Simulation summary

According to DFT (PBEsol), the neutral point defect V_S (site 3 of 3) in SnCa2S4 in No. 40 (28 atoms per supercell, pure elements as reference) has a ΔEf of 1.23 eV.
At the DFT (PBEsol) level, the (101) surface of BiCu3Ba2O6 in No. 123 (film thickness 11.0 Å) shows a specific surface energy of 0.74 J/m^2.
According to DFT (PBEsol), the (100) surface of K2NaCdF6 in I4/m (6.0 Å film) has a specific surface energy of 0.33 J/m^2.
At the vdW-DF-cx level, a sheet of Ga4TeSeS2 (remark: doubtful) shows an electron affinity (EA) of 4.15 eV.
At the HSE03+SOC level, the (10-10) surface of GaNi4Zr2Sb in No. 164 (film thickness 3.6 Å) shows a work function φ of 3.55 eV.
At the HSEsol level, the (001) surface of β-MoZnO4 (film thickness 9.7 Å) shows an ionization potential (IP) of 8.99 eV.
According to DFT (PBEsol), a (10-10)-oriented slab of AlSr (~12 Å thick, outermost Al replaced by Ga) has a density of electronic states g(E) within roughly 0.2 eV on either side of the Fermi level of 0.877 states/eV per atom.
According to vdW-DF3-opt2, the (101) surface of Bi2CoHf4 in No. 140 (film thickness 11.5 Å) (remark: doubtful: it includes the strain energy of another functional's geometry) has a specific surface energy of 1.69 J/m^2.
According to r2SCAN+D4, the neutral point defect V_Ga in Ga2In3As3Sb2 in No. 119 (periodic cell with 30 atoms) has a calculated gap between the highest occupied and lowest unoccupied levels of 0.000 eV.
At the DFT (r2SCAN) level, the point defect Cr_Pt in Cu3Pt in No. 221 (1 in every 8 substituted) shows a substitutional energy of 1.16 eV.
According to DFT (LDA), the point defect Hg_In in AlInZnTe4 in No. 82 (1 in every 5 substituted) (remark: doubtful: it includes the strain energy of another functional's geometry) has a substitutional energy of 1.01 eV.
According to DFT (PBEsol), TaCaN2 in No. 166 has a B0 of 214 GPa.